First-principles data

Formula & System & Functional & Nuclear quadrupole coupling constant (NQCC) of gallium-69 [MHz] & Atomic spin population (Voronoi partitioning) [electrons] \\
\hline
wurtzite gallium nitride & Li incorporated on the Ga sublattice next to S incorporated on the N sublattice (LiGa–SN), charge 0, spin 1/2, about Cs symmetry, nucleus: Ga with 4 N at 1.94 to 1.96 Å, 3.51 Å from the atom with the most spin, mean of 2 alike & r²SCAN on HSE06 geometries & 3.78 & -0.001 \\